{"compound": "Si (elemental silicon)", "system": "defect pair of an interstitial H atom and an interstitial H atom, charge 0, nearly D2d symmetry", "method": "PBEsol at r2SCAN's lattice", "bond length H-H (at the defect, 64-site cell, one k-point) [Å]": 0.802}
{"compound": "AlN (aluminium nitride)", "system": "defect pair of an interstitial H atom and an interstitial H atom, C3v-symmetric defect, net charge 0", "method": "HSE06 at r2SCAN's lattice", "bond length H-H (at the defect) [Å]": 0.740}
{"compound": "sinoite (disilicon dinitride oxide)", "system": "defect pair of an interstitial H atom and an interstitial H atom, defect charge 0, Cs point symmetry", "method": "RPBE at r2SCAN's lattice", "bond length H-H (at the defect) [Å]": 0.734}